DFT results

[PBEsol] UPd2Ge2 [I4/mmm], (100) surface, 8.2 Å film (remark: not the ground state): density of states within about 0.2 eV of the Fermi level = 1.845 states/eV per atom, spin polarisation near the Fermi level = 60.01 %
[r2SCAN+D3(BJ)-ATM] Sr2PtPd3 [R-3m], neutral Pt-site vacancy, 24-atom simulation cell: density of states within about 0.4 eV of the Fermi level = 0.390 states/eV per atom
[PBEsol] In8P7Sb [R3m], neutral Sb-on-P antisite defect (site 6 of 7), 48-atom supercell, referenced to the pure elements: formation energy = 0.5 eV
[HSE06] Sc5S6 [C2/m]: density of states within about 0.4 eV of the Fermi level = 0.337 states/eV per atom
[BLYP] LaCoNiP2, slab model of the (100) surface, thickness ≈ 8 Å: density of states within about 0.2 eV of the Fermi level = 0.649 states/eV per atom, largest spin moment on one atom = 0.003 μB
[r²SCAN] rock-salt CoO [Fm-3m]: density of states within about 0.4 eV of the Fermi level = 1.321 states/eV per atom, spin polarisation near the Fermi level = -94.02 %, elastic constant C11 = 406.8 GPa, elastic constant C12 = 115.0 GPa, elastic constant C44 = -7.83 GPa, largest spin moment on one atom = 2.690 μB [lab value: C11 261.23 GPa (single crystal, 298 K), C12 146.99 GPa (single crystal, 298 K), C44 84 GPa (NaCl structure, single crystal), ordered moment 3.8 μB (NaCl type, for Co, extrapolated to 0 K)]
[HSE06] Zr3O [P6_322], Pd replacing Zr, sublattice concentration 1/18: density of states within about 0.4 eV of the Fermi level = 0.440 states/eV per atom
[mBEEF] GaSn2Bi [I-42d], (110) slab, slab thickness = 4.5 Å (remark: doubtful): work function = 4.3 eV
[r²SCAN] Cs2KIrF6 [Fm-3m], (110) slab, slab thickness = 9.6 Å: ionization potential = 4.2 eV
[r2SCAN+D3(BJ)] CaSc2Zn9 [C2/m]: density of states within about 0.4 eV of the Fermi level = 0.508 states/eV per atom
[optB86b-vdW] La3PdAl3Si2 [P31m], neutral N interstitial, 27-atom simulation cell: density of states within about 0.4 eV of the Fermi level = 0.460 states/eV per atom
[HSE06] Li2O (lithia) [P4_2/mnm], (101) slab, slab thickness = 10.0 Å: surface energy = 0.9 J/m²
[r²SCAN] TiRuAl5 [P4/mmm], Zr substituting for Ti, 1 in 4: substitution energy = -0.5 eV
[SOGGA11] Ti2Sn [P63/mmc], Ca substituting for Sn, 1 in 12 (remark: doubtful: it includes the strain energy of another functional's geometry): substitution energy = 3.9 eV
[HSE06] Hf4ZrCo5 [P4/mmm], (110) surface, 8.8 Å film (remark: doubtful: it includes the strain energy of another functional's geometry): surface energy = 2.3 J/m²
[TM] tetragonal SrHfO3 [I4/mcm], Au substituting for Hf, 1 in 8 (remark: doubtful: it includes the strain energy of another functional's geometry): substitution energy = 11.8 eV
[PBEsol] MgZn7SeTe7 [Pmm2]: bulk modulus = 50 GPa
[TASK] ScZrInGa [P4mm], (110) slab, slab thickness = 4.3 Å (remark: doubtful): density of states within about 0.2 eV of the Fermi level = 1.107 states/eV per atom
[r²SCAN] Ga9NAs8 [P31m]: lattice constant a = 6.782 Å, lattice constant c = 9.583 Å
[r2SCAN+SOC] Zr4GaC2 [Cmcm], neutral Zr-on-Ga antisite defect, 42-atom supercell, referenced to the pure elements (remark: doubtful: it includes the strain energy of another functional's geometry): formation energy = 3.4 eV
[PBEsol] CrMn2Si [Fm-3m], (110) surface, 3.9 Å film (remark: doubtful): surface energy = 2.7 J/m²
[r2SCAN+rVV10] Ruddlesden-Popper K3Ni2F7, Ba replacing K (9-fold site), sublattice concentration 1/6 (remark: not the ground state): substitution energy = -1.0 eV
[PBEsol] Hf3Pd4Ge2Si2 [C2/m], neutral O interstitial, 33-atom supercell, referenced to the pure elements: formation energy = -2.2 eV
[PBEsol] YFe6Ga6 [Immm], neutral Ga-site vacancy (site 3 of 3), 26-atom supercell, referenced to the pure elements: formation energy = 2.9 eV
[SOGGA] MgZn3S2Se2 [P3m1], neutral Se-on-S antisite defect (site 2 of 4), 64-atom supercell, referenced to the pure elements (remark: doubtful: it includes the strain energy of another functional's geometry): formation energy = 0.2 eV
[PBEsol] CaMgGa3 [I-4m2], (100) surface, 6.3 Å film (remark: doubtful: the cells may differ in a second way, such as a distortion that only some of them made, so their differences needn't come from the stated change): work function = 4.0 eV
[r²SCAN] Zr2B [R-3m], S replacing B, sublattice concentration 1/8: density of states within about 0.4 eV of the Fermi level = 0.673 states/eV per atom
[r²SCAN] Ca5Se4Te [I4/m], neutral H interstitial, 30-atom supercell, referenced to the pure elements: formation energy = 2.0 eV
[MVS] Ba4Ta2O9 [P6_3/m], Sr replacing Ta, sublattice concentration 1/4: net spin moment of the cell = 3.015 μB, largest spin moment on one atom = 0.829 μB
[HSE12s] Nb4WAl [C2/m]: volume = 17 Å³ per atom
[GAM] Cu2HgGeS3Se [Cm], Te substituting for Se, 1 in 4: calculated widest gap near the Fermi level = 0.307 eV, calculated gap between filled and empty levels = 0.307 eV
[PET-OMAD-S (machine-learned potential)] TaRh2 [Pnma], (001) slab, slab thickness = 12.3 Å: surface energy = 2.5 J/m²